First-principles data

[GW (G0W0 from r2SCAN)] ZnHfN2 (P3m1): calculated band gap = 3.28 eV
[HSE06] GeP2 (Pa-3), 4 GPa: calculated band gap = 0.00 eV
[SevenNet-0 (machine-learned potential)] Hf3PbO8 (Immm), (001) plane strained biaxially by -3%: E_strained − E_unstrained = 35.80 meV atom⁻¹, average of the two in-plane principal stresses (tension taken as positive) = -15.73 GPa
[r2SCAN] Mg3ZnO (Pm-3m) (remark: without LO-TO splitting): highest-frequency Γ mode without LO–TO splitting = 401 cm^-1